First-principles data

Compound	Symmetry	System	Method	Remark	Result
Co(0001) (clean surface)	-	MoCl5 adsorbed on a full inhibitor layer of aniline (bound by aniline → C6H6N* + ½ H2; 2.0 per nm²), 1.47 nm² periodic slab, gas held at 10 Pa	transition-state theory on optB88-vdW//r2SCAN+rVV10	not checked against measurements; the inhibitors move aside, over an unknown barrier; with estimated vibrations	common logarithm of the fraction of sites occupied by the intact molecule at equilibrium at 400 °C, disregarding reactions 0.0
wurtzite Al0.67Sc0.33N with Y on 16.7% of the cation sites	-	(0001) film at +2% biaxial strain, one quasi-random Al24Sc16Y8N48 cell	r2SCAN+rVV10	-	effective coordination number around N 3.7; average bond length of N 2.014 angstrom
anatase cell of 8 TiO2 units in which tantalum replaces 1 of the titanium atoms and nitrogen replaces 1 of the oxygen atoms	-	energetically most favorable arrangement found, no external stress, Cm space group, axes of the anatase parent cell with a ≤ b	PBEsol on r2SCAN+rVV10 geometries	this method missed its lab check	electronic dielectric constant along a 6.72; optical dielectric constant along the b axis 7.34; ε∞ (E ∥ c) 6.36
initially bare β-Si3N4(10-10), after adsorbing 6.0 Cl per nm²	-	reaction Cl(g) → Cl(surface), 1.32 nm² cell	rev-vdW-DF2//r2SCAN+rVV10	not checked against measurements; a rebuilt layer, which a real surface needn't reach	average reaction energy from zero to this coverage -3.55 eV
monoclinic HfO2	P2_1/c, no. 14	In–F defect pair (In_Hf–F_O), charge state 0, at the O site coordinated by 3 Hf at 2.04–2.14 Å	r²SCAN	-	q_Bader(O) for one atom 2.1 Å from the defect center (lower of 2 distinct values at this distance) -1.35 e; Bader charge of one O atom 2.1 Å from the defect center (higher value of the 2 types at that distance) -1.28 e; Bader charge of one O atom 2.2 Å from the defect center -1.28 e; Bader charge of one O atom 2.4 Å from the defect center -1.33 e; Bader charge of one Hf atom 2.6 Å from the defect center 2.65 e; Bader charge of one Hf atom 2.7 Å from the defect center 2.67 e
alpha-quartz SiO2	-	Zr–C defect pair (Zr_Si–C_Si), charge 0, atom: Zr with 4 O at 1.93 to 1.97 Å, part of the defect	r2SCAN ΔSCF	such values missed their lab check, which had only other elements	Zr 3d core-level binding energy shift relative to substitutional Zr on the Si site in charge state 0 0.18 eV; initial-state contribution to the Zr 3d core-level shift relative to substitutional Zr on the Si site in charge state 0 0.24 eV; Zr 3d XPS shift due to final-state effects (referenced to zirconium substituting for silicon in the 0 charge state) -0.06 eV
bare anatase TiO2(101)	-	ordered monolayer of the phosphonic acid C10H6F17O3P (R-PO(OH)2 → RPO3H* + H*, R = 1H,1H,2H,2H-perfluorodecyl, H* on a surface anion), 2.07 molecules per nm², 2 per cell	r2SCAN+rVV10 on rev-vdW-DF2 geometries	not checked against measurements	monolayer formation energy per molecule from the uncoated substrate and the vapor (negative values favorable) -3.06 eV
the reaction MoONCl2* → MoOCl2* + N* on Mo/N-terminated β-Mo2N(001)	-	-	optB88-vdW//rev-vdW-DF2	the same calculation in rev-vdW-DF2 missed its lab check	Ea from the adsorbed reactant 1.68 eV
a-InGaZnO4 (low density, 4.75 g/cc)	-	In atom (neighbours O at 2.09, 2.16, 2.18, 2.35 and 2.39 Å; nearest metal In at 3.15 Å; 2.32 Å from the defect) at an O vacancy (charge +1; the missing O was bonded to 3 In and 1 Ga; nearest metals In at 2.3 Å, Ga at 2.3 Å, In at 2.4 Å, In at 2.5 Å and In at 3.6 Å)	HSE06 on r2SCAN geometries	not checked against measurements; a learned potential made the glass; this method's Ga and In couplings were 30 to 70% too small in two measured radicals; the isotropic part lacks core polarization; this form is never the stable one in HSE06	isotropic part of the ¹¹⁵In hyperfine tensor 1069 MHz; A_min(¹¹⁵In) (hyperfine principal value of smallest magnitude) 1018 MHz; principal ¹¹⁵In hyperfine coupling constant of intermediate magnitude 1021 MHz; principal value of A(¹¹⁵In) with the largest magnitude 1169 MHz
SiH4* + F* -> SiH3* + HF* step on the Si-terminated tetragonal WSi2(112) slab	-	-	harmonic transition-state theory on rev-vdW-DF2	this method missed its lab check on barriers	log10 of the forward rate constant in s⁻¹ at 200 °C, per site at unit coverages -8.6; log10 of the forward rate constant in s⁻¹ at 300 °C, per site at unit coverages -5.1; log10 of the forward rate constant in s⁻¹ at 400 °C, per site at unit coverages -2.6; base-10 logarithm of the per-site reverse rate constant in s⁻¹ at 300 °C and unit coverages 3.1
stack of pseudomorphic Si0.75Ge0.25 on Si(001)	-	interface index 2	TASK	the same calculation in HSE06 missed its lab check	valence band offset (VBM of Si0.75Ge0.25 less that of Si) 0.24 eV
rhombohedral LaAlO3	R-3c	vacancy of O, in its lowest form at each charge	r²SCAN	rough, as the host's stress is far from linear; not checked against measurements	relaxation volume in charge state +2 with the Fermi level at the valence band maximum 0.2 Å³; charge-state +2 relaxation volume, Fermi level pinned to the conduction band edge -1.7 Å³; formation energy shift per percent of tensile biaxial (001) strain, q = +2, at EF = EV 12 meV/%; minimum ∂E_form/∂ε over orientations, uniaxial tension along [100] with lateral relaxation, charge state +2, Fermi level at Ev -5 meV/%; formation energy change per unit tensile strain under [100] uniaxial stress, highest value over orientations, q = +2, EF at the valence band maximum 7 meV/%
amorphous multicomponent oxide with In, Ga and Zn cations in a mole ratio of 3:1:2	-	O atom (bonded to 3 In and 1 Zn; 2.86 Å from the defect) at interstitial H (charge -1; as a hydroxyl; nearest metals Zn at 2.4 Å, Zn at 2.4 Å, In at 2.6 Å, In at 2.7 Å and In at 2.9 Å)	LAK on r2SCAN geometries	such values missed their lab check; a learned potential made the glass; the structure isn't a minimum in HSE06; it may ionize in a larger cell; metals trap two of the electrons, and in HSE06 such forms are almost never as stable as charge +1; includes a lasting rearrangement of the glass	¹⁷O quadrupole coupling constant (C_Q) -1.33 MHz
elementary step RhI(ads) → Rh(ads) + I(ads) on the Si-terminated (011) surface of MnP-type RhSi (axes b < a < c)	-	-	rev-vdW-DF2	this method missed its lab check; the top lies below the separated reactants or products	Ea from the adsorbed reactant 0.54 eV
WNi4	I4/m	-	r2SCAN + Boltzmann transport with electron-phonon scattering	this method missed its lab check on Hall coefficients for a constant mean free path	initial slope dρ_H/dB of the ordinary Hall resistivity for B ∥ a at 295 K (negative if electron-like) 2.07 ×10⁻¹⁰ m³/C; ordinary part of the weak-field Hall coefficient at 295 K for H//c (RH < 0 if electron-like) 0.796 ×10⁻¹⁰ m³/C; direction-averaged ordinary low-field Hall coefficient RH at 295 K (negative for electrons) 1.65 ×10⁻¹⁰ m³/C; phonon-limited μH at 295 K (from directional averages) 6.4 cm²/Vs
amorphous In-Ga-Zn oxide (In:Ga:Zn = 1:3:6)	-	O atom (bonded to 1 In, 1 Ga and 1 Zn; 3.77 Å from the defect) at an O vacancy holding one H (charge +1; as H on metal; the missing O was bonded to 2 In, 1 Ga and 1 Zn; nearest metals In at 1.8 Å, Zn at 2.2 Å, Ga at 2.2 Å, In at 2.5 Å and Zn at 3.4 Å)	r²SCAN	such values missed their lab check; a learned potential made the glass; includes a lasting rearrangement of the glass	¹⁷O quadrupole coupling constant (C_Q) 6.48 MHz; quadrupole asymmetry parameter η 0.47
(0001)-oriented wurtzite GaN between short-circuited (110)-oriented CoAl electrodes	-	idealized single-domain stack with sharp interfaces, film of 8 cation planes, its in-plane lattice imposed on CoAl (CsCl prototype)	LDA on r2SCAN+rVV10 geometries	not checked against measurements; sensitive to spin	electric field across the film thickness (negative when opposing the polarisation) 4.1 MV/cm
cyclo[CH(SiI)CHCHCHCH] adsorbate on the Si-terminated (111) surface of NiSi2	-	-	r2SCAN+rVV10//rev-vdW-DF2	the same calculation in rev-vdW-DF2 missed its lab check	formation energy referenced to gas-phase HI, SiH4, CH4 and H2 4.49 eV
wurtzite GaN	P6_3mc, no. 186	H–S defect pair (H_i–S_N), charge 0, atom: S with 4 Ga at 2.24 to 2.35 Å, part of the defect	r2SCAN ΔSCF	such values missed their lab check, which had only other elements	S 2p core-level binding energy shift relative to substitutional S on the N site in charge state +1 -0.56 eV; initial-state contribution to the S 2p core-level shift relative to substitutional S on the N site in charge state +1 -0.52 eV; S 2p XPS shift due to final-state effects (referenced to sulfur substituting for nitrogen in the +1 charge state) -0.04 eV
ZrO2 in the polar orthorhombic Pca2_1 structure with La replacing 12.5% and Ge replacing 6.25% of the cations, charge-balanced by vacancies on 3.12% of the O sites	-	stress-free, Zr26La4Ge2O62 SQS supercell, one configuration	HSE	not checked against measurements; the polar phase is strongly distorted; a more distorted form of the stress-free polar phase is lower	Hill average of the bulk modulus, KH 162 GPa; Hill average of the shear modulus, μH 71 GPa
gas-phase reaction BH2(NH2) → BH2 + NH2	-	-	a collision-limit estimate on PBE0-D3(BJ)	not checked against measurements	log₁₀ of the upper-bound high-pressure-limit rate coefficient in s⁻¹ at 200 °C -45.9; log₁₀ of the upper-bound high-pressure-limit rate coefficient in s⁻¹ at 300 °C -34.7; log₁₀ of the upper-bound high-pressure-limit rate coefficient in s⁻¹ at 400 °C -26.7
RuAl(110) (clean surface)	-	F atom (bonded to Si) of intact adsorbed SiF4, coverage = 1.00/nm2	RPBE ΔSCF on r2SCAN+rVV10 geometries	not checked against measurements; partly dissociated, with a bond stretched by over 18%; at best metastable, as a reacted form is lower	F 1s core-level shift (CLS) from F bound to Si in gas-phase SiF4 after conversion to the vacuum scale by adding the adsorbate-free surface's work function -4.27 eV
polar Pca2₁ Hf0.5Zr0.5O2 containing Y on 6.25% of cation sites together with compensating O-site vacancies on 1.56% of O sites	-	(111) film, 0% biaxial strain, Hf15Zr15Y2O63 SQS cell, homogeneous polarization switching with polar and spacer layers interchanged	r2SCAN+rVV10	this method missed its lab check; real films switch at far lower fields	theoretical intrinsic coercivity from the steepest slope of the polarization-reversal path, forward 10.6 MV/cm; intrinsic coercive field for backward switching, from the steepest slope of the energy path 8.7 MV/cm
Si3N4/Si(111)	-	Si atom (bonded to 4 N at 1.69 to 1.76 Å; 5.3 Å into the amorphous Si3N4 from the interface) in a stack	HSE	one small model of the interface	ground-state intrinsic atomic orbital (IAO) charge on the silicon atom 1.46 e
CHCHCHCC adsorbed on Ni-terminated δ-Ni2Si(100) (axes b < a < c)	-	-	r2SCAN+rVV10//rev-vdW-DF2	the same calculation in rev-vdW-DF2 missed its lab check	formation energy with CH4(g) and H2(g) as reference states 7.15 eV
gas-phase dissociative ionization e⁻ + Y(vinyl)Cl2 → YCl2 + C2H3⁺ + 2 e⁻	-	-	CCSD(T)//ωB97X-D3(BJ)	not checked against measurements	0 K thermochemical threshold energy 12.16 eV
gas-phase dissociative ionization e⁻ + Ir(acac)(C2H4) → Ir(acac)⁺ + C2H4 + 2 e⁻	-	acac: acetylacetonato	PBE0-D3(BJ)//ωB97X-D3(BJ)	not checked against measurements	0 K thermochemical threshold energy 9.37 eV
isolated H⁰–K⁰ atom pair	-	lowest state identified, atoms colliding head-on, vs. initial relative kinetic energy	scalar-relativistic r2SCAN	not checked against measurements	minimum interatomic separation R_min in a collision at 1 eV 1.410 angstrom; minimum interatomic separation R_min in a collision at 3 eV 1.247 angstrom; minimum interatomic separation R_min in a collision at 10 eV 0.953 angstrom; minimum interatomic separation R_min in a collision at 30 eV 0.673 angstrom; minimum interatomic separation R_min in a collision at 100 eV 0.4427 angstrom; minimum interatomic separation R_min in a collision at 300 eV 0.2658 angstrom
Si(100)-(2×1):H with one H on each dimer atom	-	etch step (*Ge)2(*SiH)SiH + H2O2(g) → (*Ge)2SiH(OH) + *SiH(OH) (H2O2 breaking the Si-Si dimer bond; Ge in place of two of the site's Si neighbours), surface unit cell of 1.18 nm²	rev-vdW-DF2//r2SCAN+rVV10	not checked against measurements	adsorption energy before reaction (negative if bound) -0.21 eV; lowest reaction energy found among the sites, separated reactants to product -5.02 eV
amorphous SiO2 network averaging 1/6 OH group per Si atom (model stoichiometry Si36O75H6)	-	one HF molecule, at one cell's limiting aperture, a ring window of 9 Si and 9 O atoms, centered 2.63 Å from the closest atom of the undeformed glass, nearest contact H–O 1.72 Å	r2SCAN+rVV10	the glass is a bond-switching model; a lower path may be missing	length of the jump through the saddle point 3.0 angstrom; maximum host-atom displacement between the endpoints of the migration step 0.2 angstrom; ETS − E(shallower site) for that single hop at coarser settings 0.03 eV; Em of that single hop from its lower-energy site (coarser settings) 0.06 eV
L12 ScIr3	Pm-3m	-	LAK	not checked against measurements	resistivity–mean free path product, constant-λ approximation 6.33 ×10⁻¹⁶ Ω m²
Hf0.5Zr0.5O2 (Pca2₁) doped with Ti at 6.25% of the cation sublattice	-	Hf15Zr15Ti2O64 SQS (one configuration), (001) film, in-plane strain -3% biaxial, single domain, long axis labelled 1, polarization axis labelled 3 with its sense taken from the fluorite parent	r2SCAN+rVV10	not checked against measurements	elastic modulus C44 96 GPa; elastic modulus C55 110 GPa; elastic modulus C66 161 GPa